r2SCAN+rVV10 predicts that a Cl atom (bonded to Hf) of intact adsorbed HfCl4 on clean (1-102) face of Al2O3 in the alpha phase (surface coverage 0.82 nm⁻²) has a bond length d(Cl-Hf) of 2.35 Å and a height above the topmost non-hydrogen atom of the adsorbate-free surface of 4.1 Å.